Calculated properties

trigonal Mg3NbCo8 [P3m1], point defect V_{Mg}^{0} (next to 12 Co and 4 Mg), supercell size: 36 atoms | r2SCAN (remark: doubtful) | net spin magnetization integrated over the cell 36.92 μB
La2Sn2O7 [Fd-3m], As substituting for O (next to 4 La), 1 in 28 | PBEsol | net spin magnetization integrated over the cell 1 μB | max. atomic spin moment ms 0.413 μB
rhombohedral Cs3K2AgSb2 [R-3m], point defect Cd_{Ag}, substituted fraction x = 1/4 | r²SCAN+rVV10 (remark: doubtful) | net spin magnetization integrated over the cell 0.251 μB | max. atomic spin moment ms 0.027 μB
antiperovskite Ba3SnO, point defect Br_{O}, substituted fraction x = 1/8 | r2SCAN (remark: doubtful) | net spin magnetization integrated over the cell 0.011 μB | max. atomic spin moment ms 0.001 μB